Calculated properties

| Formula | Space group | System | Functional | Remark | Result | experiment |
|---|---|---|---|---|---|---|
| orthorhombic ReW₅ | Cmmm, no. 65 | - | r2SCAN | - | density 19.46 g/cm³; energy above competing phases 24 meV/atom; cohesive energy 7.88 eV/atom; states at Fermi level 0.57 per eV per atom | - |
| LiSbO3 | Pnna | - | the study of doping limits (r²SCAN, against HSE06's band edges) | - | n-type doping limit below the conduction-band bottom -0.20 eV; p-type doping limit above the valence-band top 1.66 eV | - |
| orthorhombic CuTi₃O | Cmcm, no. 63 | - | r2SCAN | - | shear modulus 94 GPa; Young's modulus 239 GPa | - |
| orthorhombic GaFe₂YC | Cmcm, no. 63 | - | PBEsol | - | largest atomic moment 1.24 μB; magnetisation 0.00 T; size of the spin polarisation at Fermi level 0.00 %; lead of parallel spins over the best other order -28 meV per magnetic atom | - |
| Na15Pt8InH16F64 | C2 | - | r2SCAN | - | energy of formation -2.08 eV per atom | - |
| rhombohedral Bi₂Pb₃Te₆ (0001) | R3̄m, no. 166 | - | HSE06, as a correction to r²SCAN+rVV10 | - | ionisation energy by HSE06 5.29 eV; electron affinity by HSE06 4.29 eV | - |
| ZnTiTa2O8 | P2 | - | the study of doping limits (r²SCAN, against HSE06's band edges) | - | n-type doping limit below the conduction-band bottom 0.84 eV; p-type doping limit above the valence-band top 2.40 eV | - |
| LaPd3Pt2 | Cmmm | (010) surface | LDA | - | surface energy 1.78 J/m² | - |
| β-NaFeO2-type lithium gallium diselenide (010) | - | atoms: as cut, against: ZnSe | r2SCAN | - | semilocal ionisation energy 5.80 eV; semilocal electron affinity 3.07 eV | - |
| monoclinic H₁₂O₄HfWF₁₂ | C2/m, no. 12 | - | r²SCAN+rVV10 | - | bulk modulus 12 GPa | - |
| orthorhombic Ga₂Mg₅Ba | Immm, no. 71 | - | r2SCAN | - | energy of formation -0.26 eV per atom | - |
| cubic ordered Ga₀.₇₅Al₀.₂₅P | P4̄3m, no. 215 | Si incorporated on the P sublattice | r²SCAN, against HSE06's band edges | - | defect's acceptor level, above the valence-band top 0.33 eV; defect's deepest level, from the nearer band edge 0.33 eV | - |
| Zn2GeO4 | P4122 | - | HSE06, of the electrons alone, at long wavelengths | - | birefringence 0.001; refractive index 1.920 | Zn2GeO4 (hexagonal, R-3): refractive index 1.769 (at 589 nm, in the basal plane) |
| Co2RuPb3 | Pmma | - | r2SCAN | - | largest atomic moment 1.89 μB; magnetisation 0.42 T; size of the spin polarisation at Fermi level 29 %; lead of parallel spins over the best other order 26 meV per magnetic atom | - |
| orthorhombic In₂BaTe₄ (011) | Cccm, no. 66 | - | r²SCAN+rVV10 | - | semilocal electron affinity 4.45 eV; semilocal ionisation energy 5.70 eV | - |
| monoclinic Ni₄Co₃Hf₂ (130) | C2/m, no. 12 | - | r2SCAN | - | surface energy 2.49 J/m² | - |
| tetragonal InZnAgTe₃ | I4̄2d, no. 122 | - | r²SCAN+rVV10 | - | volume 31.7 Å³ per atom | - |
| cubic V₂SnO₇ | Pa3̄, no. 205 | - | r²SCAN+rVV10 | - | net moment 0.00 μB per atom | - |
| orthorhombic indium(II) sulfide (InS) | Pnnm, no. 58 | Co incorporated on the In sublattice | the study of a defect (r²SCAN, against HSE06's band edges) | - | defect's formation energy in mid-gap, under the growth that favours it 1.31 eV | - |
| orthorhombic CoNbB₂ (210) | Pnma, no. 62 | NM calculation | PBEsol | - | work function 4.78 eV | - |
| hexagonal gadolinium trichloride | - | - | r2SCAN | - | bulk modulus 39 GPa | - |
| Ta6S | C2/c | (110) surface | r2SCAN | - | work function 4.02 eV | - |
| orthorhombic triiron boride | - | Ni at an interstitial site | r2SCAN | - | change of the cell's net moment with one Ni atom added 1.46 μB | - |
| rhombohedral AlSiSe | R3̄m, no. 166 | - | r²SCAN+rVV10 | - | volume 23.4 Å³ per atom | - |
| tetragonal Rh₄Ni₅ (301) | I4/mmm, no. 139 | - | r2SCAN | - | adsorption energy of whole H2O in r2SCAN -0.50 eV | - |
| monoclinic HoNa₃I₆ | C2, no. 5 | - | r²SCAN+rVV10 | 4f moments left out | net moment 0.00 μB per atom | - |
| trigonal Sn₂BaBr₆ | P3̄1m, no. 162 | - | HSE06+D3 | - | calculated least direct gap 3.32 eV; calculated band gap with spin-orbit coupling 3.23 eV; density 4.27 g/cm³; energy above competing phases 78 meV/atom | - |
| nine-layer rhombohedral barium ruthenium trioxide | - | - | r2SCAN | - | elongation of the equilibrium shape 1.28; flatness of the equilibrium shape 1; share of the equilibrium shape on its main form of face 50 %; mean surface energy of the equilibrium shape 0.935 J/m²; formation energy of a 5 nm particle -1.937 eV per atom; sphericity of the equilibrium shape 0.91 | - |
| Ba16ZrSn7O32 | C2/m | - | r²SCANh | - | volume 16.4 Å³ per atom | - |
| Sn2O3 | P21/c | - | G0W0@r²SCAN | - | calculated band gap by G0W0 3.07 eV | - |
| wurtzite carborundum (101̄0) | - | - | r2SCAN | - | ionization potential 5.75 eV | SiC (cubic, F-43m): ionisation energy 7 eV (photoemission threshold) |
| orthorhombic ZnTi₂N | Cmcm, no. 63 | - | r2SCAN | - | bulk modulus 165 GPa | - |